| formula | space group | case | theory | remark | result | measured |
|---|---|---|---|---|---|---|
| Sn2Si3CGe4 | Imm2 | (010) surface, 6.0 Å film | PBE | - | surface energy 0.85 J/m² | - |
| monoclinic gallium sesquiselenide | - | (010) surface plane, 11.7 Å film | SevenNet-0 (machine-learned potential) | - | surface energy 0.22 J/m² | - |
| ordered In0.2Al0.8P0.6As0.4 | R3m | - | PBE | without LO-TO splitting | top optical phonon 446 cm⁻¹ | - |
| InAl2Sb3 | Imm2 | (010) surface plane, 20.2 Å film | HSE06@PBE | - | computed smallest direct gap 1.608 eV | - |
| BiSbSTe2 | R3m | freestanding sheet, 2 layers | PBE+D3(BJ) | doubtful | electron affinity 4.01 eV | - |
| ordered Cd0.25Zn0.75O | Pm | Cu incorporated on the Zn sublattice (Cu(Zn)) (site 1 of 3), 1 in 12 | r²SCAN | - | net spin moment of the cell 1 μB; largest spin moment on one atom 0.663 μB | - |
| InGaNAs | P3m1 | - | LDA | - | volume 17.9 Å³ per atom | - |
| Na3Cl2Br | I4/mmm | (110) surface plane, 11.4 Å film | WC | - | ionization potential 6.51 eV | - |
| ordered Si0.5Ge0.5C | P-4m2 | neutral C vacancy (V(C)) (next to 4 Si), 32-atom cell | PBEsol+D3(BJ) | - | computed widest gap near the Fermi level 1.125 eV; computed gap between filled and empty levels 0.000 eV | - |
| Ag3Al4 | C2/m | - | MACE-MPA-0 (machine-learned potential) | - | energy of formation -0.05 eV per atom | - |
| ScAlN2 | P3m1 | (11-20) surface, 10.0 Å film | PET-OMAD-S (machine-learned potential) | - | surface energy 1.48 J/m² | - |
| Pt2Si | I4/mmm | (100) surface, 9.9 Å film | PBE | - | work function 5.20 eV | Pt2Si (I4/mmm): work function = 5.6 eV |
| ordered Hf0.25Zr0.75 | P63/mmc | - | PBEsol | - | density of states within about 0.2 eV of the Fermi level 0.929 states/eV per atom | - |
| Pb2Bi2Te5 | P-3m1 | Al incorporated on the Pb sublattice (Al(Pb)), 1 in 8 | rVV10 | - | substitution energy 0.27 eV | - |
| ordered InSe0.5S0.5 | R3m | freestanding sheet, 1 layer | r²SCAN+D4 | doubtful | ionization potential 6.51 eV | - |
| RbGaF4 | I-4m2 | (100) surface, 14.8 Å film | LDA | - | ionization potential 8.83 eV | - |